| crystal | symmetry | case | method | result |
|---|---|---|---|---|
| Mg5InSb4 | P2/m | - | r2SCAN meta-GGA | volume 27.0 Å³ per atom |
| RbIrGa4Ge2 | P4/mmm | - | r2SCAN meta-GGA | density ρ 7.30 g cm⁻³; energy above the convex hull of competing phases 75 meV per atom; atomization energy per atom 3.60 eV/atom; total DOS at the Fermi energy 0.36 per eV per atom |
| TaNi4Zn | F-43m | interstitial C | r2SCAN meta-GGA | binding energy E_b of one inserted C atom -1.73 eV; effective volume of one added carbon atom 9.3 Å^3; change in total magnetization of the cell upon insertion of one C atom 1.12 Bohr magnetons |
| CaCdZnAs2 | P3m1 | - | r2SCAN meta-GGA | formation enthalpy -0.74 eV/atom |